Simulation summary

vdW-DF-C09 predicts that the Y_Ba defect in barium nitride Ba3N (space group #193) (substitution level 1/18) has a density of electronic states g(E) within roughly 0.4 eV on either side of the Fermi level of 0.699 states/eV per atom.
r²SCAN+rVV10 predicts that ordered Ta0.5Nb0.5S2 (space group #187) (remark: doubtful) has a density of electronic states g(E) within roughly 0.4 eV on either side of the Fermi level of 0.627 states/eV per atom.
GGA-PBEsol gives the V_B^× defect (site 2 of 2) in yttrium scandium boride YSc3B8 (space group #191) (supercell of 24 atoms) a density of electronic states g(E) within roughly 0.4 eV on either side of the Fermi level of 0.331 states/eV per atom.
GGA-PBEsol predicts that the Ga_Si defect (site 3 of 3) in MoSiC2 (space group #156) (substitution level 1/12) has a density of electronic states g(E) within roughly 0.4 eV on either side of the Fermi level of 0.387 states/eV per atom.
r²SCAN gives ordered Ta0.5Nb0.5N (space group #174) a density of electronic states g(E) within roughly 0.4 eV on either side of the Fermi level of 0.107 states/eV per atom.
RPBE predicts that the Co_Ni defect (14-fold site) in magnesium nickel boride Mg3Ni20B6 (space group #225) (substitution level 1/20) (remark: doubtful) has a density of electronic states g(E) within roughly 0.4 eV on either side of the Fermi level of 0.776 states/eV per atom and a spin polarization P close to the Fermi level of -13.08 %.
DFT-LDA predicts that the N_i^× defect in intermetallic Ti3Ag (space group #194) (supercell of 24 atoms) has a density of electronic states g(E) within roughly 0.4 eV on either side of the Fermi level of 1.429 states/eV per atom.
r²SCAN gives Ga2Al2Bi3As (space group Fmm2) (remark: doubtful) a density of electronic states g(E) within roughly 0.4 eV on either side of the Fermi level of 0.028 states/eV per atom.